At the DFT-r2SCAN level, AlNi2Y in R-3m shows an interband ε2 (3 eV) of 8.2 and an interband ε2 (5 eV) of 6.3.

According to DFT-r2SCAN, InRuZr2 in P2/m has an interband ε2 (3 eV) of 18 and an interband ε2 (5 eV) of 14.

At the DFT-r2SCAN level, Mo3Cr in Cmmm shows an interband ε2 (0.5 eV) of 66, an interband ε2 (0.75 eV) of 56, an interband ε2 (1 eV) of 68, an interband ε2 (1.25 eV) of 59, an interband ε2 (1.5 eV) of 43 and an interband ε2 (2 eV) of 30.

At the r2SCAN+rVV10 level, B1 TbTe shows an interband ε2 (0.5 eV) of 3.6, an interband ε2 (0.75 eV) of 2.3, an interband ε2 (1 eV) of 1.7, an interband ε2 (1.25 eV) of 1.7, an interband ε2 (1.5 eV) of 1.8 and an interband ε2 (2 eV) of 2.6.

According to DFT-r2SCAN, LaRhSn in P-62m has an interband ε2 (3 eV) of 14 and an interband ε2 (5 eV) of 9.1.

According to r2SCAN+rVV10, Sn4TeSe4 in I4/m has an interband ε2 (3 eV) of 15 and an interband ε2 (5 eV) of 5.6.

At the DFT-r2SCAN level, Ga3Zn5Ca2 in Ibam shows an interband ε2 (0.5 eV) of 61, an interband ε2 (0.75 eV) of 31, an interband ε2 (1 eV) of 19, an interband ε2 (1.25 eV) of 16, an interband ε2 (1.5 eV) of 15 and an interband ε2 (2 eV) of 13.

According to DFT-r2SCAN, Mn2GaC in R-3m has an interband ε2 (0.5 eV) of 42, an interband ε2 (0.75 eV) of 31, an interband ε2 (1 eV) of 25, an interband ε2 (1.25 eV) of 29, an interband ε2 (1.5 eV) of 32 and an interband ε2 (2 eV) of 29.

According to DFT-r2SCAN, Zr6AgO in P-1 has an interband ε2 (0.5 eV) of 73, an interband ε2 (0.75 eV) of 48, an interband ε2 (1 eV) of 36, an interband ε2 (1.25 eV) of 32, an interband ε2 (1.5 eV) of 27 and an interband ε2 (2 eV) of 21.

According to DFT-r2SCAN, Zn3AuPdNiZr3 in P-6 has an interband ε2 (3 eV) of 14 and an interband ε2 (5 eV) of 8.4.

According to DFT-r2SCAN, Zn5Au4Cu2 in P2/m has an interband ε2 (3 eV) of 9.4 and an interband ε2 (5 eV) of 5.0.

At the DFT-r2SCAN level, AlZn7Ag3 in P3m1 shows an interband ε2 (3 eV) of 9.6 and an interband ε2 (5 eV) of 2.5.

According to DFT-r2SCAN, Ag2PtSr2 in Cmcm has an interband ε2 (3 eV) of 7.4 and an interband ε2 (5 eV) of 3.5.

At the DFT-r2SCAN level, Sr2Al3Ge4 in Cmce shows an interband ε2 (3 eV) of 19 and an interband ε2 (5 eV) of 6.7.

At the DFT-r2SCAN level, ScZrCu2Sn2 in P3m1 shows an interband ε2 (0.5 eV) of 14, an interband ε2 (0.75 eV) of 17, an interband ε2 (1 eV) of 21, an interband ε2 (1.25 eV) of 20, an interband ε2 (1.5 eV) of 22 and an interband ε2 (2 eV) of 22.

At the DFT-r2SCAN level, SnPdNiY in F-43m shows an interband ε2 (3 eV) of 6.7 and an interband ε2 (5 eV) of 11.

According to DFT-r2SCAN, Sn2GaMg8 in C2/m has an interband ε2 (3 eV) of 12 and an interband ε2 (5 eV) of 1.9.

According to r2SCAN+rVV10, NiRhTe4 in C2/m has an interband ε2 (0.5 eV) of 54, an interband ε2 (0.75 eV) of 38, an interband ε2 (1 eV) of 33, an interband ε2 (1.25 eV) of 28, an interband ε2 (1.5 eV) of 28 and an interband ε2 (2 eV) of 21.

At the DFT-r2SCAN level, NbSc5N6 in C2/m shows an interband ε2 (0.5 eV) of 9.7, an interband ε2 (0.75 eV) of 3.0, an interband ε2 (1 eV) of 3.4, an interband ε2 (1.25 eV) of 2.4, an interband ε2 (1.5 eV) of 1.8 and an interband ε2 (2 eV) of 1.5.

At the DFT-r2SCAN level, Ga3Rh2Ca in Cmcm shows an interband ε2 (0.5 eV) of 79, an interband ε2 (0.75 eV) of 61, an interband ε2 (1 eV) of 35, an interband ε2 (1.25 eV) of 22, an interband ε2 (1.5 eV) of 16 and an interband ε2 (2 eV) of 12.

According to DFT-r2SCAN, Ni2Si3 in P6_3/mmc has an interband ε2 (0.5 eV) of 48, an interband ε2 (0.75 eV) of 25, an interband ε2 (1 eV) of 13, an interband ε2 (1.25 eV) of 12, an interband ε2 (1.5 eV) of 10 and an interband ε2 (2 eV) of 11.

At the DFT-r2SCAN level, CuGe in P63/mmc shows an interband ε2 (3 eV) of 5.7 and an interband ε2 (5 eV) of 6.3.

According to DFT-r2SCAN, Ti2MoTc3 in P4/mmm has an interband ε2 (3 eV) of 32 and an interband ε2 (5 eV) of 16.

At the DFT-r2SCAN level, Cu3RuCa2Ge4 in P-4m2 shows an interband ε2 (0.5 eV) of 50, an interband ε2 (0.75 eV) of 28, an interband ε2 (1 eV) of 29, an interband ε2 (1.25 eV) of 37, an interband ε2 (1.5 eV) of 23 and an interband ε2 (2 eV) of 12.